DFT results

When Ca3TaNb3N8 [R-3m, No. 166] is calculated with r2SCAN, the elastic constant C11 is 419 GPa, the elastic constant C12 is 95.8 GPa, the elastic constant C13 is 79.0 GPa, the elastic constant C33 is 329 GPa, the elastic constant C44 is 109 GPa and the elastic constant C14 is -15.5 GPa. We ran r2SCAN on ScNbO4 (scandium niobate) [C2/c, No. 15] and found that its elastic constant C11 is 294 GPa, its elastic constant C12 is 105 GPa, its elastic constant C13 is 211 GPa, its elastic constant C22 is 237 GPa, its elastic constant C23 is 64.6 GPa and its elastic constant C33 is 280 GPa. We ran r2SCAN on BiNbO4 (bismuth niobate) [C2/c, No. 15] and found that its elastic constant C46 is -0.1 GPa. When RhBi2 [C2/m, No. 12] is calculated with r2SCAN+rVV10, the elastic constant C44 is 27.8 GPa, the elastic constant C55 is 5.1 GPa, the elastic constant C66 is 14.6 GPa, the elastic constant C15 is 1.5 GPa, the elastic constant C25 is -8.3 GPa and the elastic constant C35 is -2.5 GPa. When Mg2GaGe [P21/m, No. 11] is calculated with r2SCAN, the elastic constant C46 is -10.9 GPa. We ran r2SCAN on Ca2Rh2Zn3 [C2/m, No. 12] and found that its elastic constant C11 is 82.5 GPa, its elastic constant C12 is 40.0 GPa, its elastic constant C13 is 35.3 GPa, its elastic constant C22 is 133 GPa, its elastic constant C23 is 75.4 GPa and its elastic constant C33 is 111 GPa. When SrAu3Al3 [Pmmn] is calculated with r2SCAN, the elastic constant C11 is 159 GPa, the elastic constant C12 is 86.2 GPa, the elastic constant C13 is 71.5 GPa, the elastic constant C22 is 118 GPa, the elastic constant C23 is 54.9 GPa and the elastic constant C33 is 161 GPa. When Ca2Cu5Zn4 [Fmmm, No. 69] is calculated with r2SCAN, the elastic constant C11 is 117 GPa, the elastic constant C12 is 50.9 GPa, the elastic constant C13 is 82.4 GPa, the elastic constant C22 is 99.7 GPa, the elastic constant C23 is 53.5 GPa and the elastic constant C33 is 135 GPa. When Y2V3O9 [P21, No. 4] is calculated with r2SCAN+U, the elastic constant C46 is -0.8 GPa. When Ta4CSe5 [C2/m] is calculated with r2SCAN, the elastic constant C46 is -5.8 GPa. When AgZn3GaS5 [P1, No. 1] is calculated with r2SCAN, the elastic constant C11 is 138 GPa, the elastic constant C12 is 45.8 GPa, the elastic constant C13 is 46.9 GPa, the elastic constant C22 is 113 GPa, the elastic constant C23 is 56.7 GPa and the elastic constant C33 is 115 GPa. When BaSrZnGe [F-43m, No. 216] is calculated with r2SCAN, the elastic constant C11 is 61.2 GPa, the elastic constant C12 is 17.8 GPa and the elastic constant C44 is 24.8 GPa. We ran r2SCAN on CoPt4Zn [P4/mmm, No. 123] and found that its elastic constant C11 is 414 GPa, its elastic constant C12 is 118 GPa, its elastic constant C13 is 185 GPa, its elastic constant C33 is 298 GPa, its elastic constant C44 is 90.7 GPa and its elastic constant C66 is 53.6 GPa. When ZnGa2Te2S2 [C2] is calculated with r2SCAN+rVV10, the elastic constant C46 is 0.0 GPa. When Fe3Cu [Cmmm, No. 65] is calculated with r2SCAN, the elastic constant C11 is 215 GPa, the elastic constant C12 is 165 GPa, the elastic constant C13 is 131 GPa, the elastic constant C22 is 307 GPa, the elastic constant C23 is 57.4 GPa and the elastic constant C33 is 309 GPa. We ran r2SCAN on YTi2Co3 [P4/mmm, No. 123] and found that its elastic constant C11 is 234 GPa, its elastic constant C12 is 66.7 GPa, its elastic constant C13 is 65.9 GPa, its elastic constant C33 is 265 GPa, its elastic constant C44 is 63.4 GPa and its elastic constant C66 is 74.8 GPa.